DFT results

compound, system, functional, "shortest H–Ru distance between the molecule and the surface (H in the molecule, Ru in the surface) [Å]", precursor Ru height above the top non-hydrogen atom of the undisturbed layer [Å], Bader charge of the adsorbate [e]
clean Ru(0001), "tricarbonyl(trimethylenemethane)ruthenium adsorbed on a full inhibitor layer of pentanenitrile (bound by BuCN → C5H8N* + ½ H2; 2.5 per nm²), 1.57 nm² cell", r²SCAN+rVV10, 3.04, 2.7, -0.03